First-principles data

crystal  symmetry  system  theory  remark  result
cubic indium(III) oxide  -  Zn–vacancy complex (ZnIn–VIn)  HSE06  the host may rearrange around Zn_In–v_In(+1); the host may rearrange around Zn_In–v_In(0)  (0/+) thermodynamic transition level above the valence band edge 0.76 eV; (0/+) thermodynamic transition level below the conduction band edge 1.84 eV
Hf2N2Se  P63/mmc  substitutional Tb on the Hf site (TbHf)  r²SCAN with HSE06 band edges  4f levels left out  (-/0) thermodynamic transition level above the valence band edge 0.01 eV; (-/0) thermodynamic transition level below the conduction band edge 1.46 eV
Rb2Cu2TiS4  P42/mcm  Co on Cu's site  r²SCAN with HSE06 band edges  further charges may be stable  (0/+) thermodynamic transition level above the valence band edge 0.82 eV; (0/+) thermodynamic transition level below the conduction band edge 1.82 eV; (-/0) thermodynamic transition level above the valence band edge 2.58 eV; (-/0) thermodynamic transition level below the conduction band edge 0.06 eV
GaZnCuSe3  Cm  substitutional Al on the Zn site (AlZn)  HSE06  -  (0/+) thermodynamic transition level above the valence band edge 1.18 eV; (0/+) thermodynamic transition level below the conduction band edge 0.01 eV
Nb2Cs5S4Cl9  Immm  S monovacancy (VS)  r²SCAN+rVV10 with HSE06 band edges  -  (-/0) thermodynamic transition level above the valence band edge 2.19 eV; (-/0) thermodynamic transition level below the conduction band edge 0.49 eV
zinc-blende magnesium sulfide  -  Mg monovacancy (VMg)  r²SCAN with HSE06 band edges  -  (2-/-) thermodynamic transition level above the valence band edge 2.66 eV; (2-/-) thermodynamic transition level below the conduction band edge 1.87 eV
A-type lanthana  -  substitutional N on the O site (NO)  HSE06  -  (-/0) thermodynamic transition level above the valence band edge 2.31 eV; (-/0) thermodynamic transition level below the conduction band edge 3.00 eV
ScAu3O6  P-1  substitutional Hf on the Sc site (HfSc)  HSE06  further charges may be stable  (0/+) thermodynamic transition level above the valence band edge 1.96 eV; (0/+) thermodynamic transition level below the conduction band edge 0.58 eV
Nb2O5 (niobium(V) oxide)  P1  substitutional S on the O site (SO), 1a position with (x, y, z) = (0.62, 0.4, 0.85)  DD-RSH-CAM  further charges may be stable  (2+/4+) thermodynamic transition level above the valence band edge 2.54 eV; (2+/4+) thermodynamic transition level below the conduction band edge 1.48 eV; (0/2+) thermodynamic transition level above the valence band edge 2.80 eV; (0/2+) thermodynamic transition level below the conduction band edge 1.22 eV
α-quartz silica  P3221  As–C complex (AsSi–CO)  r2SCAN  As_Si–C_O(+1) can rearrange into a lower defect; As_Si–C_O can rearrange into a lower defect  (0/+) thermodynamic transition level above the valence band edge 2.09 eV
OII-hafnia  -  substitutional N on the O site (NO), 4c site (0.48, 0.25, 0.84)  HSE06  further charges may be stable  (+/3+) thermodynamic transition level above the valence band edge 1.52 eV; (+/3+) thermodynamic transition level below the conduction band edge 3.46 eV; (-/+) thermodynamic transition level above the valence band edge 1.80 eV; (-/+) thermodynamic transition level below the conduction band edge 3.17 eV
chalcopyrite SnMgP2  -  substitutional Al on the Mg site (AlMg)  r²SCAN with HSE06 band edges  -  (0/+) thermodynamic transition level above the valence band edge 2.07 eV; (0/+) thermodynamic transition level below the conduction band edge 0.03 eV